Simulation summary

According to r2SCAN+rVV10, the etch step (*O)3Si(CF3) + HF(g) → (*O)2SiF(CF3) + *OH (HF breaking the Si-O back bond) on α-cristobalite SiO2(101) with 4.9 single silanols per nm² (1.63 nm² cell) has an outward dipole moment of the cell with the products adsorbed, relative to the unreacted surface of 0.03 e Å. At the r2SCAN+rVV10 level, the etch step (*Si)GeCl3 → *SiCl + GeCl2(g) (GeCl2 leaving) on Si(111) with a single hydrogen atom chemisorbed on each first-layer silicon atom (1.15 nm² cell) shows a difference in outward supercell dipole between the transition state and the starting surface (TS minus surface) of -0.12 e Å, a Hirshfeld charge on the reacting Si atom at the transition state of 0.08 e, a Hirshfeld charge on the reacting Ge atom at the transition state of 0.26 e, a Hirshfeld charge on the reacting Cl atom at the transition state of -0.08 e and an outward dipole difference per cell, μ_final − μ_initial, between the surfaces after and before the step, with any gaseous product desorbed of 0.29 e Å.